[DFT-r2SCAN] GaMg15Te16 (space group C2/m, No. 12): magnetic moment per atom = 0.00 μB/atom